## PdPt5Ag2 (Immm), uniaxially strained by -1.6% along [001]
WC results
electronic DOS in a window of about ±0.2 eV centered on the Fermi energy: 0.978 states/eV per atom

## CsRb3Sr2Ca2As4 (Fmm2), at 1 GPa
r²SCAN0 results
theoretical E_gap: 2.75 eV